First-principles data

formula	space group	theory	mixing enthalpy with respect to P42/mnm ZnO and P42/mnm ZnSe [meV atom⁻¹]
Zn4SeO3	Amm2, no. 38	DFT-PBE	134.2